Computed values

Calculations on (Ge, Ti)-codoped t-Hf0.5Zr0.5O2 (P42/nmc) with dopants on 6.25% and 6.25% of cation sites, respectively (fully relaxed, single Hf14Zr14Ge2Ti2O64 SQS) with r2SCAN+rVV10 yield a Q_Bader(Ge), mean of 2.50 e, a Q_Bader(Hf), mean of 2.74 e, a Q_Bader(Zr), mean of 2.70 e, a Q_Bader(Ti), mean of 2.36 e and a Q_Bader(O), mean of -1.34 e.
With r2SCAN+rVV10, we obtain for the tetragonal polymorph of Hf0.5Zr0.5O2 (P42/nmc) with germanium replacing 6.25% of the host cations (Hf15Zr15Ge2O64 SQS supercell, one configuration, matched to the polar phase's (001) plane at -2% biaxial strain, own lowest-energy orientation) a Q_Bader(Ge), mean of 2.50 e, a Q_Bader(Hf), mean of 2.74 e, a Q_Bader(Zr), mean of 2.70 e and a Q_Bader(O), mean of -1.35 e.
With r2SCAN+rVV10, we obtain for polar orthorhombic (Pca21) ZrO2 with Ge on 6.25% of the cation sites ((001) film at +2% biaxial strain, one quasi-random Zr30Ge2O64 cell) a Q_Bader(Ge), mean of 2.51 e, a Q_Bader(Zr), mean of 2.69 e and a Q_Bader(O), mean of -1.34 e.
With r2SCAN+rVV10, we obtain for antipolar orthorhombic (Pbca) ZrO2 with Ge on 6.25% of the cation sites and uncompensated vacancies on 3.12% of the O sites (stress-free, one quasi-random Zr30Ge2O62 cell) a Q_Bader(Ge), mean of 1.36 e, a Q_Bader(Zr), mean of 2.68 e and a Q_Bader(O), mean of -1.34 e.
Calculations on monoclinic (P21/c) ZrO2 with Ge on 3.12% of the cation sites and uncompensated vacancies on 3.12% of the O sites (stress-free, one quasi-random Zr31GeO62 cell) with r2SCAN+rVV10 yield a Q_Bader(Ge), mean of 0.49 e, a Q_Bader(Zr), mean of 2.67 e and a Q_Bader(O), mean of -1.34 e.
Calculations on Ge- and Ti-codoped o-Hf0.5Zr0.5O2 (Pca2₁), Ge at 3.12% and Ti at 3.12% of the cation sublattice (fully relaxed, single Hf15Zr15GeTiO64 SQS) with r2SCAN+rVV10 yield a Q_Bader(Ge), mean of 2.51 e, a Q_Bader(Hf), mean of 2.73 e, a Q_Bader(Zr), mean of 2.69 e, a Q_Bader(Ti), mean of 2.36 e and a Q_Bader(O), mean of -1.35 e.
Calculations on germanium-doped monoclinic Hf0.5Zr0.5O2, S.G. P21/c, 3.12% cation-site doping, 3.12% of O sites vacant and uncompensated (fully relaxed, single Zr16Hf15GeO62 SQS) with r2SCAN+rVV10 yield a Q_Bader(Ge), mean of 0.25 e, a Q_Bader(Hf), mean of 2.71 e, a Q_Bader(Zr), mean of 2.67 e and a Q_Bader(O), mean of -1.35 e.
Calculations on a random diamond-cubic Si0.333Ge0.667 alloy with r²SCAN yield a ⟨q_Bader(Ge)⟩ of -0.11 e and a ⟨q_Bader(Si)⟩ of 0.23 e.
Calculations on Ge-doped Pbcn HfO2 (25 cat.% Ge) (fully relaxed, single Hf24Ge8O64 SQS) with r2SCAN+rVV10 yield a Q_Bader(Ge), mean of 2.55 e, a Q_Bader(Hf), mean of 2.73 e and a Q_Bader(O), mean of -1.34 e.